Computed values

| Crystal | Symmetry | Method | Remark | Energy of mixing from MgTe and ZnTe in the P63/mmc structure [meV/atom] |
|---|---|---|---|---|
| Mg5ZnTe6 | P-31m | r²SCAN | - | 11.90 |
| MgZn5Te6 | P-31m, No. 162 | LDA (VWN) | doubtful: it includes the strain energy of another functional's geometry | 17.45 |
| MgZnTe2 | P-31m, No. 162 | OFR2 | doubtful: the cell and its end members may not have kept one structure | 23.18 |